DFT results

formula & space group & case & method & remark & result \\
\hline
hexagonal Os (osmium) & P6$_{3}$/mmc & Y diffusing by the vacancy mechanism, on Os's site, paired with a vacancy of Os & PBEsol on r2SCAN geometries & the same calculation in r2SCAN missed its lab check on differences between solutes & activation energy of diffusion with equilibrium vacancies 5.66 eV; activation energy of diffusion at a fixed vacancy concentration 2.18 eV \\
*Si$_{3}$H$_{8}$ decomposition to *SiH$_{3}$SiH$_{2}$ + *SiH$_{3}$ over the Si-terminated (110) facet of Mo$_{3}$Si already covered by 17.0 O adatoms per nm² & - & 1.35 nm² cell & RPBE//rev-vdW-DF2 & the layer has a lower arrangement that the search missed; the surface itself rearranges; the program warned about an electronic state; counts from the reactant's rearranged layer; the top may be too high, as its layer is in a higher form than the reactant's; the search may have missed a lower arrangement of the layer; may include a further rebuilding of the surface; no saddle, and the path may rise further & energy of the proposed path's top relative to the gas-phase reactant 3.59 eV \\
glassy GeSe$_{2}$ & - & one CH4 molecule, at one cell's bottleneck, centred 2.13 Å from the nearest atom of the undisturbed glass, closest contact H to Se 2.56 Å, at the transition state & r2SCAN+rVV10 & a learned potential made the glass & harmonic wavenumber of the guest with the glass held still (highest mode) 3170 cm-1; harmonic wavenumber of the guest with the glass held still (2nd highest mode) 3140 cm-1; harmonic wavenumber of the guest with the glass held still (3rd highest mode) 3130 cm-1; harmonic wavenumber of the guest with the glass held still (4th highest mode) 3000 cm-1; harmonic wavenumber of the guest with the glass held still (5th highest mode) 1540 cm-1; harmonic wavenumber of the guest with the glass held still (6th highest mode) 1520 cm-1 \\
AlN(0001) with 75% F coverage relative to the top-layer Al sites & - & surface Al atom (bonded to 3 N; 2.1 Å below the adsorbate-free surface's top heavy atom) beside intact adsorbed AlMe3, coverage 1.00 per nm² & r2SCAN ΔSCF on r2SCAN+rVV10 geometries & its lab check passed, but had no case like this; the slab has an unscreened polarization field; a bond of the surface opens & final-state (screening) part of the Al 2p3/2 shift (relative to the substrate's own line) 0.21 eV \\
amorphous indium gallium zinc oxide with an atomic ratio of In:Ga:Zn = 1:2:1 & - & O atom (neighbours Ga at 1.83 Å (which has 4 O), Ga at 1.87 Å (4 O), Zn at 1.93 Å (4 O)), defect-free, quenched sample 7, 1 eV broadening, energy scale calibrated to ZnO's measured peak & r2SCAN with a full core hole & not checked against measurements; a learned potential made the glass & peak cross-section of the O K-edge absorption (1st of 2 peaks) 1.25 Mb; peak cross-section of the O K-edge absorption (2nd of 2 peaks) 0.38 Mb \\
bixbyite indium(III) oxide & Ia$\bar{3}$ & (Ge$_{\mathrm{In}}$ + N$_{\mathrm{O}}$) complex, charge +3, C1 symmetry, local vibrational mode: the highest of 2, mainly a stretch of O-N & r²SCAN & - & share of the mode's kinetic energy (on the defect's N) 0.52; share of the mode's kinetic energy (on an O 1.36 Å from the defect's N) 0.48; angle of the motion from a ⟨111⟩ direction (for the defect's N) 12 degrees \\
beta-gallium(III) oxide & C2/m & Be$_{\mathrm{Ga}}$, on the Ga site with 4 O neighbours at a mean 1.84 Å, net spin 1 μB at charge 0 and 0 μB at charge -1 & r²SCAN & such barriers missed their lab check, and real ones can be far lower & classical capture barrier from the configuration-coordinate curves (electron capture at charge 0) 0.35 eV \\
cubic ScAl & Pm$\bar{3}$m & Mo diffusing by the vacancy mechanism, starting from Mo on Sc's site and a vacancy of Sc, whose lowest pair has Mo moved to Al's site & PBEsol on r2SCAN geometries & not checked against measurements; the whole cell distorts, so it may depend on the cell's size; activation energies built on it missed their lab check & migration barrier (in all three dimensions) 1.90 eV; top of the highest hop in which the guest moves (above the lowest guest-vacancy pair) 2.06 eV \\
monoclinic hafnia & - & vanadium at the Hf position, charge -1, spin 1, about C1 symmetry, nucleus: O with 1 V at 2.02 Å and 2 Hf at 2.02 to 2.10 Å, 2.02 Å from the atom with the most spin & r2SCAN on HSE06 geometries & in a test radical the isotropic part was over 25% off the all-electron value & isotropic ¹⁷O hyperfine coupling a -0.16 MHz; axial ¹⁷O hyperfine coupling b (A∥ = a + 2b) -1.18 MHz \\
non-crystalline InGaZnO$_{4}$ & - & O atom (bonded to 2 In and 2 Zn; 3.71 Å from the defect) at an O vacancy with one H 2.7 Å away (charge -1; as H on metal; the missing O was bonded to 1 In and 2 Zn; the metals nearest to the vacant site are Zn at 1.2 Å, Zn at 1.8 Å, In at 2.3 Å, Ga at 2.9 Å and Ga at 2.9 Å) & r²SCAN & such values missed their lab check; a learned potential made the glass; metals trap two of the electrons, and in HSE06 such forms are almost never as stable as charge +1 & quadrupole coupling C_Q of ¹⁷O -3.11 MHz; field-gradient asymmetry η 0.71 \\
ceria (CeO$_{2}$) & - & Pb replacing Ce & DD-RSH-CAM & spin-orbit coupling matters here, and is left out; r2SCAN misplaces the host's 4f levels & transition level above valence band (+2/0) 1.82 eV; transition level below conduction band (+2/0) 3.31 eV; transition level above valence band (0/-2) 2.45 eV; transition level below conduction band (0/-2) 2.68 eV \\
a-In-Ga-O (cation ratio In:Ga = 1:2) & - & Ga atom (bonded to 4 O; 3.88 Å from the defect) at interstitial H (charge -1; as a hydroxyl; nearest metals Ga at 2.4 Å, Ga at 2.6 Å, In at 2.7 Å, Ga at 2.9 Å and In at 2.9 Å) & HSE06 on r2SCAN geometries & such values missed their lab check; a learned potential made the glass; metals trap two of the electrons, and in HSE06 such forms are almost never as stable as charge +1; includes a lasting rearrangement of the glass & quadrupole coupling C_Q of ⁷¹Ga -16.9 MHz \\